Calculated properties

compound; space group; method; result
In5As2Sb3; R3m; PET-OMAD-S (machine-learned potential); elastic constant C44 18.90 GPa
CoAl2; P-3m1; SevenNet-0 (machine-learned potential); "elastic constant C44 30.46 GPa; Poisson's ratio (Hill average) 0.419; longitudinal speed of sound in a polycrystal 6.819 km/s; transverse speed of sound in a polycrystal 2.543 km/s; elastic Debye temperature 359.4 K"
ScInAl2O6; R3; MACE-MPA-0 (machine-learned potential); "elastic constant C44 84.19 GPa; Poisson's ratio (Hill average) 0.293; longitudinal speed of sound in a polycrystal 8.006 km/s; transverse speed of sound in a polycrystal 4.333 km/s; elastic Debye temperature 655.5 K"
MgZnGe2O6; R3; SevenNet-l3i5 (machine-learned potential); "elastic constant C44 47.25 GPa; Poisson's ratio (Hill average) 0.309; longitudinal speed of sound in a polycrystal 6.889 km/s; transverse speed of sound in a polycrystal 3.624 km/s; elastic Debye temperature 555.9 K"